Computed values

Q: What does DFT (PBEsol) give for γ-Cu9In4 (pressurized to 5 GPa)?
A: The DOS near EF (about ±0.4 eV) is 0.184 states/eV per atom.

Q: What does SCAN give for Ga2 S1 Se2 [#71] (remark: doubtful: it includes the strain energy of another functional's geometry)?
A: The enthalpy of formation is -0.39 eV/atom.

Q: What does LDA+SOC give for Ga1 P2 Zr6 [#189] (biaxially strained by +3% in the (0001) plane)?
A: The mean atomic volume is 19.0 Å³ per atom.

Q: What does DFT (r2SCAN) give for V2Pt3 [Immm] (+1.5% biaxial strain in the (100) plane)?
A: The lattice constant a is 2.690 Å, the unit-cell parameter b is 3.883 Å, the unit cell dimension c is 14.03 Å, the crystal density is 15.57 g/cm^3, the average nearest-neighbor distance is 2.678 Å and the minimum distance from Pt to its nearest neighbors is 2.675 Å.

Task: estimate the DFT (PBEsol) result for ordered Ta0.5Nb0.5Co2 [#186] (spin-unpolarized).
Answer: energy difference ΔE relative to the calculation started from ferromagnetic (FM) order 0.00 meV per Co atom

Q: What does DFT-LDA give for C12H12CrO6 [R3] (at 1.5 GPa)?
A: The calculated band gap is 3.42 eV.

Task: estimate the DFT (PBEsol) result for ordered Nb2.5Ta0.5W2 [#123].
Answer: calculated band gap 0.00 eV

Q: What does DFT (PBEsol) give for In3 Mn1 Sr1 [#221] (uniaxial strain ε = +1% along [001])?
A: The mean atomic volume is 26.0 Å³ per atom.

Q: What does DFT (PBEsol) give for Li2Ta2SeTe3 [P3m1]?
A: The enthalpy of formation is -0.68 eV/atom.

Task: estimate the r2SCAN+D3(BJ) result for Hf3 Pt1 Se8 [#1] (biaxially strained by -1% in the (001) plane).
Answer: mean atomic volume 24.0 Å³ per atom

Q: What does PBEsol+DMFT give for MnFe2Ni8 [C2/m] (+1.2% uniaxial strain along [100])?
A: The calculated band gap is 0.00 eV.

Q: What does SevenNet-l3i5 (machine-learned potential) give for Co3Fe [Pmmn]?
A: The mean atomic volume is 10.6 Å³ per atom.

Task: estimate the rVV10 result for C18H12F4 [#2] (remark: doubtful: the cell isn't fully relaxed).
Answer: hole effective mass (harmonic mean over directions) 0.579 m₀

Task: estimate the hybrid DFT (HSE06) result for TiWAl10 [P312] (+0.5% biaxial strain in the (0001) plane) (remark: doubtful).
Answer: maximum atom-resolved spin moment 0.881 μB

Q: What does DFT-LDA give for VPt2Se6 [P-3m1]?
A: The total magnetic moment per atom is 0.14 μ_B/atom.

Q: What does SevenNet-l3i5 (machine-learned potential) give for Cu2 Ru1 Ta1 [#59] (remark: without LO-TO splitting)?
A: The ω_max(Γ) is 230 cm⁻¹.

Task: estimate the rev-vdW-DF2 result for V2AgTe4 [P3m1].
Answer: enthalpy of formation -0.19 eV/atom

Q: What does M06 give for Cd3 Mg1 S2 Se2 [#65]?
A: The calculated minimum vertical band gap is 1.142 eV.

Q: What does DFT (PBEsol) give for In1 S4 Sb1 [#2]?
A: The DOS near EF (about ±0.4 eV) is 0.293 states/eV per atom.

Task: estimate the DFT (PBEsol) result for Ca1 Sn4 Zn1 [#71].
Answer: calculated band gap 0.00 eV

Q: What does r2SCAN+rVV10 give for Nb2 Se5 [#59]?
A: The mean atomic volume is 31.8 Å³ per atom.

Task: estimate the hybrid DFT (HSE06) result for ZrNi2Sb [P63/mmc].
Answer: mean atomic volume 15.6 Å³ per atom

Q: What does DFT (r2SCAN) give for Mo3 Ru2 [#166]?
A: The mean atomic volume is 15.0 Å³ per atom.

Q: What does hybrid DFT (HSE06) give for CaCr7O12 [Im-3]?
A: The total magnetic moment per atom is 1.00 μ_B/atom.